A neutral Se-on-Te antisite in trigonal Pb₂SnSe₂Te (P3m1) (pure-element reservoirs, 24-atom supercell) was studied in r2SCAN, where its E_form equals -0.28 eV.
Within r²SCAN+SOC, a neutral Ta-on-Pd antisite in Ta2Nb5Pd (I4/mmm) (32-atom cell, from the pure elements) is found to have an E_form of 0.43 eV.
A neutral missing Au atom (site 1 of 4) in monoclinic AuInSn (Cm) (pure-element reservoirs, 36-atom supercell) was studied in PBEsol, where its E_form equals 1.10 eV.
Within r²SCAN+SOC, a neutral C interstitial in La2Rh3PtP4 (C222) (30-atom cell, from the pure elements) (remark: doubtful: it includes the strain energy of another functional's geometry) is found to have an E_form of 2.24 eV.